Simulation summary

Task: estimate the GGA-PBE result for TiN (titanium nitride) (-0.75% biaxial strain in the (110) plane).
Answer: DOS within ~0.2 eV of E_F 0.420 states/eV per atom, ⟨v_F⟩ 7.055 10⁵ m/s, strain energy E_s 2.122 meV per atom and half-trace of the in-plane stress tensor (compression negative) -4.544 GPa

Task: estimate the GGA-PBEsol result for tetragonal RuNiAl2 intermetallic (P4/mmm).
Answer: DOS within ~0.2 eV of E_F 0.346 states/eV per atom, ⟨v_F⟩ 5.357 10⁵ m/s, Voigt–Reuss–Hill shear modulus 108.8 GPa, E_VRH 274.4 GPa, single-crystal elastic constant C11 303.9 GPa and single-crystal elastic constant C12 140.1 GPa

Q: What does GGA-PBEsol give for cubic V6GaSi (vanadium gallium silicide) (Pm-3) (-3% biaxial strain in the (001) plane)?
A: The DOS within ~0.2 eV of E_F is 1.309 states/eV per atom and the half-trace of the in-plane stress tensor (compression negative) is -10.39 GPa.

Task: estimate the GGA-PBE result for rhombohedral Mn2NH (R-3m) (on the lattice of Mn2NF).
Answer: DOS within ~0.2 eV of E_F 0.738 states/eV per atom, ⟨v_F⟩ 2.229 10⁵ m/s and highest spin magnetic moment among all atomic sites 3.172 Bohr magnetons

Q: What does r²SCAN give for CsCl-type RhIn (Pm-3m)?
A: The DOS within ~0.2 eV of E_F is 0.542 states/eV per atom and the ⟨v_F⟩ is 4.192 10⁵ m/s.

Task: estimate the GFN1-xTB (tight binding) result for SnSi3C2Ge2 (Cm).
Answer: DOS within ~0.2 eV of E_F 0.048 states/eV per atom

Q: What does PW91 give for a two-dimensional structure of TaWSe4 (tantalum tungsten selenide) (+1% uniaxial strain in its plane, at right angles to a shortest lattice vector)?
A: The DOS within ~0.2 eV of E_F is 0.514 states/eV per atom.

Task: estimate the rSCAN result for TaWS4 (P-6m2) (at 1 GPa).
Answer: DOS within ~0.2 eV of E_F 0.380 states/eV per atom

Task: estimate the GGA-PBE result for hexagonal TiGa2 intermetallic (P6/mmm).
Answer: DOS within ~0.2 eV of E_F 0.856 states/eV per atom, ⟨v_F⟩ 2.639 10⁵ m/s, spin polarization around the Fermi energy 37.03 %, highest spin magnetic moment among all atomic sites 0.297 Bohr magnetons, intraband plasma frequency ω_p (E ∥ ab) 3.719 eV and Drude plasma energy ħω_p along the c axis 4.577 eV

Task: estimate the r²SCAN result for tetragonal BaSnO2Se (P4/mmm) (on the lattice of BaSnO2S) (remark: doubtful).
Answer: DOS within ~0.2 eV of E_F 0.057 states/eV per atom

Task: estimate the r2SCAN+rVV10 result for tetragonal Ba2BiNbO6 (barium bismuth niobium oxide) (P4/mmm).
Answer: DOS within ~0.2 eV of E_F 0.127 states/eV per atom

Q: What does GGA-PBEsol give for FeCrSi2 (P21) (-1.5% uniaxial strain along [100])?
A: The DOS within ~0.2 eV of E_F is 0.916 states/eV per atom, the spin polarization around the Fermi energy is 6.34 %, the highest spin magnetic moment among all atomic sites is 0.340 Bohr magnetons, the strain energy E_s is 2.344 meV per atom and the stress along the uniaxial loading direction (positive for tension) is -4.581 GPa.

Q: What does GGA-PBE give for α′-Ag3In (Pm-3m) (remark: doubtful)?
A: The DOS within ~0.2 eV of E_F is 0.295 states/eV per atom.

Task: estimate the PBE+D3(BJ) result for ZrMoSe2Te2 (P3m1) (on the lattice of WMoSe2Te2).
Answer: DOS within ~0.2 eV of E_F 0.574 states/eV per atom

Task: estimate the GGA-PBE result for monoclinic ordered W0.75Mo0.25 (P2/m) (+3% shear strain between [001] and [010]) (remark: doubtful: the differences between the cells may be largely numerical noise or rounding).
Answer: DOS within ~0.2 eV of E_F 0.473 states/eV per atom and ⟨v_F⟩ 7.497 10⁵ m/s

Q: What does DFT-LDA give for FeCoPtNi (Pmmm) (+4.5% shear strain between [010] and [100])?
A: The DOS within ~0.2 eV of E_F is 0.786 states/eV per atom, the ⟨v_F⟩ is 3.396 10⁵ m/s, the spin polarization around the Fermi energy is -29.14 %, the highest spin magnetic moment among all atomic sites is 2.699 Bohr magnetons, the strain energy E_s is 13.57 meV per atom and the shear stress τ is 8.208 GPa.

Q: What does GGA-PBEsol give for orthorhombic ordered RuGe0.5Si0.5 (Pmn2_1) (+0.5% biaxial strain in the (001) plane)?
A: The DOS within ~0.2 eV of E_F is 0.701 states/eV per atom, the strain energy E_s is 0.674 meV per atom and the half-trace of the in-plane stress tensor (compression negative) is 1.762 GPa.

Task: estimate the DFT-LDA result for monoclinic MoAs2 (molybdenum arsenide) (C2/m) (+3.6% shear strain between [001] and [010]).
Answer: DOS within ~0.2 eV of E_F 0.331 states/eV per atom, strain energy E_s 5.194 meV per atom and shear stress τ 2.809 GPa

Task: estimate the DFT-LDA result for YFe2Si2 (I4/mmm).
Answer: DOS within ~0.2 eV of E_F 0.917 states/eV per atom

Task: estimate the GGA-PBEsol result for tetragonal BaCo2As2 (barium cobalt arsenide) (I4/mmm).
Answer: DOS within ~0.2 eV of E_F 0.856 states/eV per atom, spin polarization around the Fermi energy 27.97 % and highest spin magnetic moment among all atomic sites 0.369 Bohr magnetons

Task: estimate the GGA-PBE result for GeSi3C3Sn (P3m1) (+0.8% uniaxial strain along [11-20]).
Answer: DOS within ~0.2 eV of E_F 0.127 states/eV per atom, strain energy E_s 0.520 meV per atom and stress along the uniaxial loading direction (positive for tension) 1.623 GPa

Task: estimate the GGA-PBE result for orthorhombic Mo4IrPt2Ag intermetallic (Pmm2) (-0.75% biaxial strain in the (001) plane).
Answer: DOS within ~0.2 eV of E_F 0.699 states/eV per atom, strain energy E_s 2.932 meV per atom and half-trace of the in-plane stress tensor (compression negative) -4.016 GPa

Task: estimate the GGA-PBEsol result for rhombohedral Si2VMo2N5 (R3m).
Answer: DOS within ~0.2 eV of E_F 0.438 states/eV per atom

Task: estimate the vdW-DF-cx result for orthorhombic TaRu3C4 (tantalum ruthenium carbide) (Cmmm).
Answer: DOS within ~0.2 eV of E_F 0.637 states/eV per atom

Task: estimate the vdW-DF-cx result for Ti3Se4 (C2/m).
Answer: DOS within ~0.2 eV of E_F 0.919 states/eV per atom, spin polarization around the Fermi energy 33.79 % and highest spin magnetic moment among all atomic sites 0.743 Bohr magnetons

Q: What does BLYP give for trigonal TiSi2TaC4 (P3m1) (+1.6% biaxial strain in the (11-20) plane, other dimensions held)?
A: The DOS within ~0.2 eV of E_F is 0.308 states/eV per atom.

Task: estimate the GGA-PBE result for AlB2-type YB2 (+2.4% biaxial strain in the (0001) plane).
Answer: DOS within ~0.2 eV of E_F 0.309 states/eV per atom, ⟨v_F⟩ 6.049 10⁵ m/s, strain energy E_s 15.63 meV per atom and half-trace of the in-plane stress tensor (compression negative) 8.715 GPa

Task: estimate the r²SCAN result for monoclinic Mn2PtCo intermetallic (C2/m) (at 7.5 GPa).
Answer: DOS within ~0.2 eV of E_F 1.366 states/eV per atom and ⟨v_F⟩ 2.805 10⁵ m/s

Q: What does PBE+D3(BJ) give for trigonal GaPI (P-3m1) (remark: doubtful)?
A: The DOS within ~0.2 eV of E_F is 0.320 states/eV per atom.

Q: What does GGA-PBEsol give for cubic TiNbRh4 intermetallic (F-43m) (remark: doubtful)?
A: The DOS within ~0.2 eV of E_F is 1.440 states/eV per atom.

Q: What does LAK give for rhombohedral Hf3W3Ga2 intermetallic (R32) (+1.5% biaxial strain in the (0001) plane)?
A: The DOS within ~0.2 eV of E_F is 0.847 states/eV per atom.

Q: What does GGA-PBEsol give for Bi2Sb2P3Br3 (Cm)?
A: The DOS within ~0.2 eV of E_F is 0.285 states/eV per atom.